Computed values

With PBEsol, we obtain for the band of the C-O stretch of O bonded to C and Hf (mixed with the Hf-O stretch of O bonded to C and Hf; one mode per cell) at the reacting site after the step O-HfCl3* + tBuOH → O-HfCl2(OtBu)* + HCl (earlier: HfCl4 binds at O-H and loses Cl as HCl) on SiO$_2$(101) (α-cristobalite, 4.9 single silanols/nm²) (1.6 nm² surface cell) (remark: the product may have lower forms) a bond length averaged over the stretching bonds of 1.454 Å.